| Compound | Case | Theory | Remark | Harmonic free energy of adsorption at 10 Pa (200 °C) [eV] | Harmonic free energy of adsorption at 10 Pa (300 °C) [eV] | Harmonic free energy of adsorption at 10 Pa (400 °C) [eV] |
|---|---|---|---|---|---|---|
| CH<sub>2</sub>CCH<sub>2</sub> adspecies on the Si termination of tetragonal WSi<sub>2</sub>(112) | - | r2SCAN+rVV10//rev-vdW-DF2 | the same calculation in rev-vdW-DF2 missed its lab check on binding energies | -0.85 | -0.57 | -0.30 |
| SiCl<sub>3</sub>I on Si-terminated h-MoSi<sub>2</sub>(10-11) | - | r2SCAN+rVV10//rev-vdW-DF2 | the same calculation in rev-vdW-DF2 missed its lab check on binding energies | 0.73 | 0.99 | 1.24 |
| CH<sub>3</sub>Br on the Si-terminated (111) surface of C54-phase TiSi<sub>2</sub> | - | optB88-vdW//rev-vdW-DF2 | the same calculation in rev-vdW-DF2 missed its lab check on binding energies | 0.68 | 0.90 | 1.11 |
| BH2OC(CH3)(CHC(CH3)(O)) adsorbed on Ir(211) | - | optB88-vdW//rev-vdW-DF2 | the same calculation in rev-vdW-DF2 missed its lab check on binding energies; a bond is so stretched that an adsorbate may be little more than its pieces; some starts fell apart, so it may be short-lived | -1.28 | -0.99 | -0.71 |
| CH3CN adsorbed on Si-terminated CoSi2(111) | - | rev-vdW-DF2 | this method missed its lab check on binding energies | 0.05 | 0.31 | 0.57 |
| SiH<sub>2</sub>I<sub>2</sub>(ads) on Mo<sub>3</sub>Si(110) with Si termination | - | RPBE//rev-vdW-DF2 | the same calculation in rev-vdW-DF2 missed its lab check on binding energies; some starts fell apart, so it may be short-lived | 0.42 | 0.70 | 0.97 |
| SiCl<sub>4</sub> adsorbate on Rh(211) | - | r2SCAN+rVV10//rev-vdW-DF2 | the same calculation in rev-vdW-DF2 missed its lab check on binding energies; the slab's lower magnetic state isn't used | 0.11 | 0.34 | 0.57 |
| CH<sub>3</sub>CHCH<sub>2</sub> adsorbate on Ru(10-11) | - | r2SCAN+rVV10//rev-vdW-DF2 | the same calculation in rev-vdW-DF2 missed its lab check on binding energies | -0.66 | -0.39 | -0.12 |
| Mo/N-terminated β-Mo<sub>2</sub>N(001) with adsorbed N<sub>2</sub> | - | optB88-vdW//rev-vdW-DF2 | the same calculation in rev-vdW-DF2 missed its lab check on binding energies | -0.15 | 0.10 | 0.35 |
| NO/ε-TaN(10-11) (N-terminated surface) | - | RPBE//rev-vdW-DF2 | the same calculation in rev-vdW-DF2 missed its lab check on binding energies | -2.32 | -2.06 | -1.80 |
| HF adsorbate on Cu(111) | - | r2SCAN+rVV10//rev-vdW-DF2 | the same calculation in rev-vdW-DF2 missed its lab check on binding energies | 0.67 | 0.84 | 1.01 |
| Al(C<sub>2</sub>H<sub>5</sub>)I<sub>2</sub>(ads) on Al<sub>3</sub>Ta(110) with Al termination | - | optB88-vdW//rev-vdW-DF2 | the same calculation in rev-vdW-DF2 missed its lab check on binding energies | -0.80 | -0.51 | -0.23 |
| AlF on Al/Rh-terminated RhAl(110) | - | optB88-vdW//rev-vdW-DF2 | the same calculation in rev-vdW-DF2 missed its lab check on binding energies | -1.65 | -1.41 | -1.18 |
| WO<sub>2</sub>Br adsorbate on W(110) | - | rev-vdW-DF2 | this method missed its lab check on binding energies | -3.87 | -3.57 | -3.27 |
| MoCp(CO)2(NO) adsorbed on Mo(111) | - | r2SCAN+rVV10//rev-vdW-DF2 | the same calculation in rev-vdW-DF2 missed its lab check on binding energies | -4.72 | -4.38 | -4.05 |
| HMe-amd adsorbed on Ni/Si-terminated NiSi(111) | HMe-amd: N,N'-dimethylacetamidine | rev-vdW-DF2 | this method missed its lab check on binding energies | -0.89 | -0.57 | -0.25 |
| AlH2Cp adsorbed on Al-terminated γ-TiAl(110) | - | RPBE//rev-vdW-DF2 | the same calculation in rev-vdW-DF2 missed its lab check on binding energies; a bond is so stretched that an adsorbate may be little more than its pieces; some starts fell apart, so it may be short-lived | 0.04 | 0.31 | 0.58 |
| P(CH<sub>3</sub>)<sub>3</sub>* on Al-terminated θ-CuAl<sub>2</sub>(001) | - | rev-vdW-DF2 | this method missed its lab check on binding energies | 0.04 | 0.28 | 0.52 |
| Al(C<sub>2</sub>H<sub>5</sub>)<sub>2</sub>(2,4-pentanedionate) on NiAl(110) with Al/Ni termination | acac: acetylacetonate | optB88-vdW//rev-vdW-DF2 | the same calculation in rev-vdW-DF2 missed its lab check on binding energies | 0.48 | 0.83 | 1.17 |
| Al(CH<sub>3</sub>CH(CH<sub>2</sub>)CH<sub>3</sub>)2I adsorbed on the Al/Sc-terminated Al<sub>3</sub>Sc(111) surface | - | r2SCAN+rVV10//rev-vdW-DF2 | the same calculation in rev-vdW-DF2 missed its lab check on binding energies; an adsorbate has partly split; some starts fell apart, so it may be short-lived | -0.65 | -0.35 | -0.05 |
| SiHCl<sub>3</sub> on Si/Ti-terminated Ti<sub>5</sub>Si<sub>3</sub>(0001) | - | RPBE//rev-vdW-DF2 | the same calculation in rev-vdW-DF2 missed its lab check on binding energies; its magnetic state may differ from rev-vdW-DF2's; the program warned about an electronic state | -0.13 | 0.13 | 0.38 |
| Ru(CO)<sub>4</sub>/RuSi(110) (CsCl-type, Ru/Si-terminated) | - | r2SCAN+rVV10//rev-vdW-DF2 | the same calculation in rev-vdW-DF2 missed its lab check on binding energies | -2.28 | -2.00 | -1.72 |
| NO adsorbed on Si-terminated PtSi(011) (axes b < a < c) | - | RPBE//rev-vdW-DF2 | the same calculation in rev-vdW-DF2 missed its lab check on binding energies | 0.41 | 0.67 | 0.92 |
| SiF2I2 adsorbed on Si-terminated IrSi(011) (axes b < a < c) | - | r2SCAN+rVV10//rev-vdW-DF2 | the same calculation in rev-vdW-DF2 missed its lab check on binding energies | 0.60 | 0.86 | 1.11 |
| SiF<sub>3</sub>N(CH<sub>3</sub>)<sub>2</sub> on Co/Si-terminated CoSi(100) | - | rev-vdW-DF2 | this method missed its lab check on binding energies | 0.53 | 0.81 | 1.09 |
| CpH adsorbed on Si-terminated NiSi2(111) | - | optB88-vdW//rev-vdW-DF2 | the same calculation in rev-vdW-DF2 missed its lab check on binding energies | -0.07 | 0.22 | 0.50 |
| AlH<sub>2</sub>(N(CH<sub>3</sub>)<sub>2</sub>)/CoAl(110) (Al/Co termination) | - | RPBE//rev-vdW-DF2 | the same calculation in rev-vdW-DF2 missed its lab check on binding energies | -1.65 | -1.41 | -1.17 |
| CpH adsorbed on Al-terminated Al3Ti(110) | - | r2SCAN+rVV10//rev-vdW-DF2 | the same calculation in rev-vdW-DF2 missed its lab check on binding energies | 0.44 | 0.71 | 0.96 |
| CH3C(CH2)OH adsorbed on Ni(111) | - | r2SCAN+rVV10//rev-vdW-DF2 | the same calculation in rev-vdW-DF2 missed its lab check on binding energies | -0.01 | 0.25 | 0.52 |
| NO(ads) on Mo<sub>5</sub>Si<sub>3</sub>(110) with Si termination | - | optB88-vdW//rev-vdW-DF2 | the same calculation in rev-vdW-DF2 missed its lab check on binding energies | -1.55 | -1.29 | -1.03 |
| Ru(tmm)(CO)3 adsorbed on Al-terminated RuAl(100) | tmm: trimethylenemethane | optB88-vdW//rev-vdW-DF2 | the same calculation in rev-vdW-DF2 missed its lab check on binding energies | -0.35 | -0.07 | 0.21 |
| Al(CH2CHCH2)Cl2 adsorbed on Al/Ir-terminated IrAl(110) | - | rev-vdW-DF2 | this method missed its lab check on binding energies | -1.36 | -1.05 | -0.74 |